{"compound": "AgCuAuSn", "space_group": "#47", "method": "DFT-r2SCAN", "remark": "doubtful", "mean Fermi velocity [10⁵ m/s]": 11.71}
{"compound": "Hf2Sn", "space_group": "I4/mmm", "system": "-1.5% biaxial strain in the (001) plane", "method": "DFT-HSE06", "mean Fermi velocity [10⁵ m/s]": 4.532, "energy relative to the unstrained cell [meV/atom]": 6.828, "mean in-plane stress, positive in tension [GPa]": -3.349}
{"compound": "Ti3Sn", "space_group": "Pm-3m", "method": "DFT-PBEsol", "remark": "doubtful", "mean Fermi velocity [10⁵ m/s]": 1.917}
{"compound": "L12 PtCu3", "system": "+2% isotropic strain within the (110) plane", "method": "rSCAN", "remark": "doubtful", "mean Fermi velocity [10⁵ m/s]": 5.933}
{"compound": "Hf2MnRh", "space_group": "#123", "method": "rSCAN", "remark": "doubtful", "mean Fermi velocity [10⁵ m/s]": 4.370}
{"compound": "Ba2RhAu", "space_group": "R3m", "method": "DFT-r2SCAN", "remark": "doubtful", "mean Fermi velocity [10⁵ m/s]": 1.879}
{"compound": "B2 MnPd", "space_group": "Pm-3m", "method": "DFT (LDA)", "remark": "not the ground state; doubtful", "mean Fermi velocity [10⁵ m/s]": 4.649}
{"compound": "Au2CdZn", "space_group": "P4/mmm", "system": "started as Cmmm", "method": "SCAN", "remark": "doubtful", "mean Fermi velocity [10⁵ m/s]": 14.61}
{"compound": "CeAl", "space_group": "Cmcm", "method": "DFT-PBEsol", "mean Fermi velocity [10⁵ m/s]": 1.770}
{"compound": "DyInSe2", "space_group": "R-3m", "method": "DFT-PBEsol", "mean Fermi velocity [10⁵ m/s]": 0.651, "spin polarisation near the Fermi level [%]": -89.97, "largest spin moment on one atom [μB]": 4.732}
{"compound": "PdBiSn", "space_group": "#160", "method": "DFT (LDA)", "remark": "doubtful", "mean Fermi velocity [10⁵ m/s]": 7.851}
{"compound": "B2 InP", "method": "HSE12s", "mean Fermi velocity [10⁵ m/s]": 9.982}